DFT results

PBE+D3(BJ) gives intermetallic InSn (P63/mmc) a C13 of 38.50 GPa, a C33 of 61.16 GPa, a C44 of 15.06 GPa, a VRH Poisson's ratio of 0.413, a longitudinal sound velocity vl (polycrystalline) of 2.847 km/s and a transverse elastic wave velocity in the polycrystal of 1.095 km/s.